Formula & Space group & Case & Theory & Remark & Highest-frequency Γ mode without LO–TO splitting [cm^-1] \\
\hline
CrVNb$_4$C$_2$N$_4$ & Cm & -3% isotropic strain within the (100) plane & DFT (PBEsol) & without LO-TO splitting & 771 \\